Calculations on thermal ALD of CoSi2 on Si-terminated CoSi2(111) using Co(iPr-dad)2 followed by SiH4 (doses: 10 Pa for 2 s then 100 Pa for 10 s, with 5 s purges, iPr-dad: 1,4-diisopropyl-1,4-diazabutadiene) with a mean-field microkinetic model on r2SCAN+rVV10//rev-vdW-DF2 (worse than guessing on published processes) (remark: this model missed its lab check; growth from the precursor alone may be false; the model has no sink for the precursor's carbon, so any that stays limits growth; no growth of CoSi2, with solid Si3N4 favoured; that may be false, as this functional puts deposition too far uphill) yield a net Co growth per cycle (300 °C) of 0.00 atoms/nm², a net Si growth per cycle (300 °C) of 0.00 atoms/nm², a net Co growth per cycle (400 °C) of 0.00 atoms/nm² and a net Si growth per cycle (400 °C) of 0.00 atoms/nm².
Calculations on thermal ALD of CoSi on Co/Si-terminated CoSi(100) from Co(Me-amd)2, then SiCl4, then H2 (doses: 10 Pa for 2 s then 100 Pa for 10 s then 100 Pa for 10 s, with 5 s purges, Me-amd: N,N'-dimethylacetamidinate) with a mean-field microkinetic model on rev-vdW-DF2 (worse than guessing on published processes) (remark: this model missed its lab check; growth from the precursor alone may be false; the precursor already loosens a ligand as it lands; the model has no sink for the precursor's carbon, so any that stays limits growth; by-products leave only because the model's crowding weakens their binding; unlimited, CVD-like growth from an endless supply of gas, off the film's composition, with solid C favoured) yield a net Co growth per cycle (100 °C) of 7.6 atoms/nm², a net Si growth per cycle (100 °C) of 0.0054 atoms/nm², a net Co growth per cycle (200 °C) of 3800 atoms/nm², a net Si growth per cycle (200 °C) of 0.73 atoms/nm², a net Co growth per cycle (300 °C) of 17000 atoms/nm² and a net Si growth per cycle (300 °C) of 1.8 atoms/nm².